We ran PET-MAD-S 1.6 (machine-learned potential) on Sn6PtPdSr2 (Amm2, no. 38) and found that its E_f is -0.62 eV atom⁻¹.
When Bi4As2Se3S (Cm) is calculated with PET-OMAD-S (machine-learned potential), the E_f is -0.24 eV atom⁻¹.
We ran DFT-LDA on InRuMg (Pmmm, no. 47) and found that its E_f is -0.04 eV atom⁻¹.
We ran DFT-LDA on Sn3S2Se4 (P-3m1) (remark: doubtful: it includes the strain energy of another functional's geometry) and found that its E_f is -0.39 eV atom⁻¹.
We ran GGA-PBEsol on Ag3ZnPt4La2 (C222, no. 21) and found that its E_f is -0.56 eV atom⁻¹.
When Cd2HgZn3S6 (P3m1) is calculated with HSE (remark: doubtful: it includes the strain energy of another functional's geometry), the E_f is -0.72 eV atom⁻¹.
When Al2CuNi (R3m, no. 160) is calculated with HSE, the E_f is -0.10 eV atom⁻¹.
When Ge2CdS2Te (P3m1) is calculated with HSE, the E_f is -0.22 eV atom⁻¹.
When Ag2NiSi (I4/mmm, no. 139) is calculated with HSE, the E_f is 0.20 eV atom⁻¹.
When zircon-type YAsO4 is calculated with GGA-PBEsol, the E_f is -2.48 eV atom⁻¹.
When Cd4SSe2Te (Cm, no. 8) is calculated with DFT-LDA (remark: doubtful: it includes the strain energy of another functional's geometry), the E_f is -0.50 eV atom⁻¹.
We ran AM05 on Ag2Rb2SeTe (P-6m2, no. 187) (remark: doubtful: it includes the strain energy of another functional's geometry) and found that its E_f is -0.61 eV atom⁻¹.